Computed values

| formula | symmetry | theory | result |
|---|---|---|---|
| Sc6Sn2B | Fm-3m | r2SCAN | Bader volume averaged over Sc sites 14.1 Å3; Bader volume averaged over Sn sites 42.1 Å3; Bader volume averaged over B sites 20.3 Å3 |
| Ca2Pt2As | Immm | r2SCAN | Bader volume averaged over Ca sites 13.4 Å3; Bader volume averaged over Pt sites 26.3 Å3; Bader volume averaged over As sites 24.8 Å3 |
| Na3GaCr2Se6 | C2/m | r2SCAN | Bader volume averaged over Na sites 9.5 Å3; Bader volume averaged over Ga sites 12.0 Å3; Bader volume averaged over Cr sites 10.9 Å3; Bader volume averaged over Se sites 31.6 Å3 |
| Cs4Ga2S5 | P-1 | r²SCAN+rVV10 | Bader volume averaged over Cs sites 38.0 Å3; Bader volume averaged over Ga sites 12.6 Å3; Bader volume averaged over S sites 35.1 Å3 |
| Gd4Si2O7Se3 | I41/amd | r2SCAN | Bader volume averaged over Gd sites 15.3 Å3; Bader volume averaged over Si sites 2.8 Å3; Bader volume averaged over O sites 13.6 Å3; Bader volume averaged over Se sites 29.8 Å3 |
| Nb2W3Mo | Imma | r2SCAN | Bader volume averaged over Nb sites 14.0 Å3; Bader volume averaged over W sites 18.4 Å3; Bader volume averaged over Mo sites 15.6 Å3 |
| KUBr5 | C2/c | r²SCAN+U | Bader volume averaged over K sites 23.3 Å3; Bader volume averaged over U sites 20.4 Å3; Bader volume averaged over Br sites 42.9 Å3 |
| RhPt3Sn2 | Pmc21 | r2SCAN | Bader volume averaged over Rh sites 16.8 Å3; Bader volume averaged over Pt sites 18.5 Å3; Bader volume averaged over Sn sites 14.5 Å3 |
| Nb3BP | Cmcm | r2SCAN | Bader volume averaged over Nb sites 14.2 Å3; Bader volume averaged over B sites 12.0 Å3; Bader volume averaged over P sites 18.2 Å3 |
| Hf2ZrNiPd3As4 | Pm | r2SCAN | Bader volume averaged over Hf sites 13.8 Å3; Bader volume averaged over Zr sites 13.7 Å3; Bader volume averaged over Ni sites 13.5 Å3; Bader volume averaged over Pd sites 18.3 Å3; Bader volume averaged over As sites 20.9 Å3 |
| VPt12Ga3 | P4/mmm | r2SCAN | Bader volume averaged over V sites 8.9 Å3; Bader volume averaged over Pt sites 16.5 Å3; Bader volume averaged over Ga sites 10.3 Å3 |
| Sc4Pd5Zn | P4/mmm | r2SCAN | Bader volume averaged over Sc sites 10.7 Å3; Bader volume averaged over Pd sites 23.0 Å3; Bader volume averaged over Zn sites 12.8 Å3 |
| ZrMoAl6 | P4/mmm | r2SCAN | Bader volume averaged over Zr sites 16.1 Å3; Bader volume averaged over Mo sites 26.1 Å3; Bader volume averaged over Al sites 14.3 Å3 |
| Ba3Cu2O5 | Immm | r2SCAN | Bader volume averaged over Ba sites 23.0 Å3; Bader volume averaged over Cu sites 12.8 Å3; Bader volume averaged over O sites 13.5 Å3 |
| C22H34N2Ni2O20 | P-1 | r²SCAN+rVV10 | Bader volume averaged over N sites 10.3 Å3; Bader volume averaged over H sites 3.5 Å3; Bader volume averaged over Ni sites 9.4 Å3; Bader volume averaged over C sites 8.1 Å3; Bader volume averaged over O sites 16.7 Å3 |
| Y4Ga2O9 | P21/c | r2SCAN | Bader volume averaged over Y sites 12.7 Å3; Bader volume averaged over Ga sites 9.5 Å3; Bader volume averaged over O sites 15.4 Å3 |
| Rb2CrI6 | Fm-3m | r²SCAN+U+rVV10 | Bader volume averaged over Rb sites 29.8 Å3; Bader volume averaged over Cr sites 11.4 Å3; Bader volume averaged over I sites 46.1 Å3 |
| GaTi4N2S | P-6m2 | r2SCAN | Bader volume averaged over Ga sites 21.9 Å3; Bader volume averaged over Ti sites 9.2 Å3; Bader volume averaged over N sites 11.7 Å3; Bader volume averaged over S sites 18.0 Å3 |
| BaAu2BiSb | P21/m | r²SCAN+rVV10 | Bader volume averaged over Ba sites 27.6 Å3; Bader volume averaged over Au sites 26.6 Å3; Bader volume averaged over Bi sites 29.3 Å3; Bader volume averaged over Sb sites 26.8 Å3 |
| Sc5Sn3Se | P63/mcm | r2SCAN | Bader volume averaged over Sc sites 12.7 Å3; Bader volume averaged over Sn sites 37.7 Å3; Bader volume averaged over Se sites 24.9 Å3 |
| CaLaIrO6 | P-31c | r2SCAN | Bader volume averaged over Ca sites 11.7 Å3; Bader volume averaged over La sites 19.6 Å3; Bader volume averaged over Ir sites 10.1 Å3; Bader volume averaged over O sites 15.0 Å3 |
| GdAl2Si2 | P-3m1 | r2SCAN | Bader volume averaged over Gd sites 18.5 Å3; Bader volume averaged over Al sites 8.4 Å3; Bader volume averaged over Si sites 33.0 Å3 |
| Zr3Au2Zn4 | C2/m | r2SCAN | Bader volume averaged over Zr sites 15.1 Å3; Bader volume averaged over Au sites 23.9 Å3; Bader volume averaged over Zn sites 15.8 Å3 |
| La3O3(AsO4) | C2/m | r2SCAN | Bader volume averaged over La sites 19.5 Å3; Bader volume averaged over As sites 7.7 Å3; Bader volume averaged over O sites 15.7 Å3 |